optB88-vdW//rev-vdW-DF2 run on hydrogen abstraction from H2O* by acac*, yielding OH* and Hacac*, on Co(0001), Hacac: acetylacetone (enol), acac: acetylacetonate (remark: not checked against measurements) finished: ΔE_rxn (species adsorbed separately) = 0.02 eV